{"formula": "cubic Y2O3", "sg": "Ia-3, no. 206", "case": "Al dopant on an Y site adjacent to a Si dopant on an Y site, charge 0, spin 1/2, on the Y site with 6 O at a mean 2.28 Å and the Y site with 6 O at a mean 2.28 Å, about C1 symmetry, nucleus: Y with 6 O at 2.20 to 2.72 Å, with the most spin", "xc": "PBEsol on HSE06 geometries", "remark": "hardly checked against measurements for such a metal; this charge is never the stable one; the orbital term is left out, and may be large; the isotropic part lacks core polarization", "⁸⁹Y Fermi contact coupling a_iso [MHz]": -84.8, "anisotropic ⁸⁹Y hyperfine parameter b (A∥ = a + 2b) [MHz]": -3.89}